Computed values

Within rev-vdW-DF2//r2SCAN+rVV10, the removal of one surface atom as NH3(g) on GaN(10-10) terminated by one NH₂ per top Ga and one H per top N, loaded with 4.1 HF/nm² (0.99 nm² cell) (remark: not checked against measurements; an upper bound) is found to have a removal energy at the easiest site found, with any ligands taken from the surface of 0.53 eV.

The removal of one surface atom as GeO(g) on H-passivated Ge(100)-(2×1), one H per dimer atom, with 6.3 O per nm² adsorbed (1.28 nm² cell) was studied in RPBE//r2SCAN+rVV10 (remark: not checked against measurements; a rebuilt layer, which a real surface needn't reach; an upper bound), where its removal energy at the easiest site found, with any ligands taken from the surface equals 2.90 eV.

Within HSE06//r2SCAN+rVV10, the removal of one surface atom as SiO(g) on 4H-SiC(11-20), clean before adsorbing 14.9 O nm⁻² (1.07 nm² cell) (remark: not checked against measurements; a lower structure may exist; a rebuilt layer, which a real surface needn't reach; an upper bound) is found to have a removal energy at the easiest site found, with any ligands taken from the surface of 6.71 eV.